compound, space group, method, states at the Fermi level [per eV per atom]
As₂FeHf₃Sc₃, No. 189, r2SCAN meta-GGA, 0.59
V6AuAl, Pm-3, r2SCAN meta-GGA, 1.20